formula; case; functional; mean Bader charge of V [e]; mean Bader charge of Hf [e]; mean Bader charge of O [e]
V:HfO2, monoclinic P21/c, with V on 12.5% and compensating vacancies on 3.12% of the cation sites; fully relaxed Hf27V4O64 supercell, one special quasi-random structure; r²SCAN+rVV10; 2.33; 2.72; -1.29